Simulation summary

Nb3Se4(10-10) on an α-W(100) substrate | r2SCAN+rVV10 | work of separation 2.73 J/m² | shortest distance across 2.44 Å | contact potential -0.923 eV
CsHgF3(110) on a SnO2(100) substrate | r2SCAN+rVV10 | work of separation 1.14 J/m² | shortest distance across 1.97 Å | interface dipole -1.01 eV